Simulation summary

crystal; symmetry; case; theory; γ_surf [J/m²]
Na2S·5H2O(100) slab; Cmcm; -; r2SCAN+rVV10; 0.4
Sb8Te; P-3m1; (10-12) surface; r2SCAN+D4; 0.3
Fe9Zn(01-15) slab; R-3m; -; DFT (r2SCAN); 2.3
Zr2WOs3(12-32) slab; R-3m; -; DFT (r2SCAN); 2.9